Calculated properties

With HSE06, we obtain for monoclinic PdAsO₄·H₂O [C2/c] a computed band gap of 2.84 eV.